{"formula": "Nb3S2", "sg": "No. 139", "xc": "rev-vdW-DF2", "depth of a free layer's highest filled level below the vacuum's [eV]": 4.31, "step in the vacuum level across a free layer [eV]": 0.00, "theoretical excess of a free layer's band gap over the crystal's [eV]": 0.00, "net moment of a free layer [μB per nm²]": 0, "exfoliation energy [meV/Å²]": 33.1}
{"formula": "In4NbS2", "sg": "No. 164", "xc": "r²SCAN+rVV10", "depth of a free layer's highest filled level below the vacuum's [eV]": 6.08, "step in the vacuum level across a free layer [eV]": 0.00, "theoretical excess of a free layer's band gap over the crystal's [eV]": 0.00, "net moment of a free layer [μB per nm²]": 0, "exfoliation energy [meV/Å²]": 28.1}